methylated amorphous SiO2 (a model of SiOCH), with 2.8 Si-CH3 and 1.4 OH per nm², hydridodimethylaluminium adsorbed, 1.45 nm² cell, gas at 10 Pa by transition-state theory on optB88-vdW//r2SCAN+rVV10 (remark: not checked against measurements; one patch of a glass that a learned potential made; the slab may have a lower form) -> lg θeq for molecular adsorption at 250 °C, with no reactions considered -3.3
GaAs(100)-(2×2), ending in As dimers with one H each, etch step *AsH + HCl(g) → Cl (on 2 Ga) + *AsH-H (HCl splitting its H-Cl bond), 1.28 nm² cell by transition-state theory on ωB97M-V//r2SCAN+rVV10 (remark: not checked against measurements) -> base-10 logarithm of the forward rate per unoccupied site in s⁻¹, from the gas at 1 Torr, 25 °C -9.5, base-10 logarithm of the forward rate per unoccupied site in s⁻¹, from the gas at 1 Torr, 250 °C -4.0, base-10 logarithm of the forward rate per unoccupied site in s⁻¹, from the gas at 1 Torr, 600 °C -1.0, log10(k/s⁻¹) from the adsorbed state at 25 °C -5.2, log10(k/s⁻¹) from the adsorbed state at 250 °C 2.3, log10(k/s⁻¹) from the adsorbed state at 600 °C 6.3
the gas-phase dissociative ionization e⁻ + CS → C⁺ + S + 2 e⁻ by CCSD(T)//ωB97X-D3(BJ) (remark: not checked against measurements) -> thermodynamic threshold energy at 0 K 18.45 eV
acac ligand loss from adsorbed Rh(acac)(CO)₂ to give Rh(CO)₂* and acac* on Rh(211), acac: acetylacetonate by harmonic transition-state theory on rev-vdW-DF2 (remark: this method missed its lab check on barriers) -> log10 kf(200 °C) in s⁻¹ 9.1, log10 kf(300 °C) in s⁻¹ 9.7, log10 kf(400 °C) in s⁻¹ 10.1, log10 of the site-normalized backward rate constant in s⁻¹ at unit coverages, 300 °C 7.4, log10 of the reactive sticking coefficient at 300 °C 0.0
substitutional S on the W site of freestanding single-layer Janus WSSe (2H phase) by HSE06 -> most stable charge state for EF at midgap 0.00 e, maximum stable defect charge q_max 1 e, q_min (stable charge states) -1 e
Si dangling bond with three Si back-bonds in the near-interface region of Si(001) covered by Al₂O₃, 0.9 Å into the Si from interface 1, the upper (001) face of Si against Al2O3, total charge 0, reaction: Si-H + H′2 → Si-H′ + HH′ by HISS (remark: one path at one site in one model; more than one step, with one saddle converged; the same calculation in HSE06 missed its lab check) -> TS energy vs. isolated neutral passivated site + H₂(g) 2.22 eV
Cl on an outer site of N in free-standing monolayer MoSi2N4 by rev-vdW-DF2 (remark: an unsure charge correction; such values missed their lab check) -> (2+/0) charge transition level above the VBM -0.59 eV, (2+/0) charge transition level below the CBM 2.36 eV, ε(+2/0) vs. vacuum -6.17 eV, (−/2−) charge transition level above the VBM 2.15 eV, (−/2−) charge transition level below the CBM -0.38 eV, ε(-1/-2) vs. vacuum -3.43 eV
atomic N adsorbed on Ru/Si-terminated RuSi(110) (CsCl structure), 0.97 nm² cell by RPBE//rev-vdW-DF2 (remark: not checked against measurements; lies above a mixture of thinner and denser layers in rev-vdW-DF2) -> E_f per adsorbate at 4.1 nm⁻² (average, referenced to N₂(g)) 0.46 eV
Ni2Si [Pnma], C migration by the interstitial mechanism by RPBE on rescaled r2SCAN geometries (remark: not checked against measurements) -> Em in the (100) plane (w/o ZPE) 1.19 eV, activation energy for migration in the (100) plane including r2SCAN zero-point energy 1.14 eV
β-silicon nitride, interstitial Au atom, charge -2, spin 1/2, about Cs symmetry by r2SCAN on HSE06 geometries (remark: this charge is never the stable one) -> net unpaired spin on all gold atoms combined 0.08 electrons, net unpaired spin on all nitrogen atoms combined 0.37 electrons, net unpaired spin on all silicon atoms combined 0.55 electrons
fluorinated α-Al2O3(0001), with 10.2 F per nm², ligand transfer F* + Al(CH3)3 → CH3* + AlF(CH3)2, which hands CH3 to a top Al atom (originally bonded to 2 O and 2 F), 1.37 nm² cell by r2SCAN+rVV10 (remark: the saddle may be that of another motion; the starting site has a lower form) -> zero-point correction to the activation barrier from the adsorbed state -0.03 eV, difference in zero-point vibrational energy between the transition state and the separated reactants 0.07 eV
CH₃C(CH₃)NH adsorbed on the Si-terminated Mo₃Si(110) surface by detailed balance with unit sticking on r2SCAN+rVV10//rev-vdW-DF2 (remark: the same calculation in rev-vdW-DF2 missed its lab check on binding energies) -> log10(k_des/s⁻¹) at 200 °C 4.1, log10(k_des/s⁻¹) at 300 °C 6.6, log10(k_des/s⁻¹) at 400 °C 8.4
4H-silicon carbide, complex of a Si-site vacancy and a C-on-Si antisite defect, 4H polytype, charge -3, spin 1/2, on the hexagonal site of Si and the quasi-cubic site of Si, about Cs symmetry, nucleus: C with 4 Si at 1.87 to 1.91 Å, 2.91 Å from the atom with the most spin, mean of 2 alike by HSE06 -> ¹³C hyperfine tensor eigenvalue with the smallest absolute value 18.9 MHz, ¹³C hyperfine tensor eigenvalue with the second-largest absolute value 19.0 MHz, A(¹³C) principal value (largest in magnitude) 29.2 MHz, part of the ¹³C hyperfine constant a_iso due to core-electron spin polarization -3.01 MHz
Si(100)-(2×1), with one Cl on each dimer atom, reaction Cl* + SiH3Cl → H* + SiH2Cl2, 1.18 nm² cell, gas at 10 Pa by transition-state theory on ωB97M-V//r2SCAN+rVV10 (remark: r2SCAN+rVV10 missed its lab check on sticking probabilities) -> Arrhenius parameter Ea for the rate constant from the adsorbed state at 250 °C 1.52 eV, log10 of the surface reaction rate constant relative to the adsorbed state, k in s⁻¹, T = 250 °C -3.5, log kb (base 10, backward reaction, s⁻¹) at 250 °C -4.6, log10 of the reactive uptake coefficient at 250 °C -17.1
the gas-phase dissociation WO2Cl2⁻ → WOCl2 + O⁻ by ωB97M-V//ωB97X-D3(BJ) (remark: not checked against measurements; a ground state's spin is unsure) -> E_diss at 0 K 7.69 eV
polar orthorhombic (Pca21) Hf0.5Zr0.5O2 with Ca on 3.12% of the cation sites and compensating vacancies on 1.56% of the O sites, (001) film at +3% biaxial strain, one quasi-random Zr16Hf15CaO63 cell, single domain, axis 1 the long one and 3 along the polarization as counted from fluorite by PBEsol (remark: not checked against measurements) -> clamped-film piezoelectric coefficient d33,f along the film normal -7.95 pm/V